When the reaction O-H* + SiHCl3 → O-SiHCl2* + HCl on amorphous SiO<sub>2</sub> surface with an OH density of 4.1 nm⁻² (A = 1.45 nm², P = 10 Pa) is calculated with transition-state theory on rev-vdW-DF2//r2SCAN+rVV10 (remark: this method missed its lab check on sticking probabilities; one patch of a glass that a learned potential made; the adsorbed and transition states count from slightly different forms of the surface; the reference surface relaxed to a lower form; the slab has a lower form), the log10 of the site-normalised net rate (s⁻¹) at 150 °C, parallel reactions not considered is -4.8, the log10 of the site-normalised net rate (s⁻¹) at 250 °C, parallel reactions not considered is -4.2, the log10 of the site-normalised net rate (s⁻¹) at 350 °C, parallel reactions not considered is -3.8 and the log10 of the site-normalised net rate (s⁻¹) at 450 °C, parallel reactions not considered is -3.5.
We ran transition-state theory on optB88-vdW//r2SCAN+rVV10 on the reaction Hf(NMe2)4 → C8H23HfN4* + H* (by C-H scission; Hf(NMe2)4 = tetrakis(dimethylamido)hafnium) at a full inhibitor layer of hexamethyldisilazane (bound by SiMe3(NHSiMe3) → Si2C6H18N* + ½ H2; 1.9 per nm²), less one molecule per cell, on pristine Ru(0001) (A = 1.57 nm², P = 10 Pa) (remark: not checked against measurements; other bonds change too; with estimated vibrations) and found that its log10 of the site-normalised net rate (s⁻¹) at 150 °C, parallel reactions not considered is 4.1, its log10 of the site-normalised net rate (s⁻¹) at 250 °C, parallel reactions not considered is 4.1 and its log10 of the site-normalised net rate (s⁻¹) at 350 °C, parallel reactions not considered is 4.0.